When hexagonal Ta3CrS6 (P6_322) is calculated with r²SCAN, the mean Bader basin volume (Cr) is 10.0 Å³, the mean Bader basin volume (Ta) is 13.2 Å³ and the mean Bader basin volume (S) is 21.0 Å³.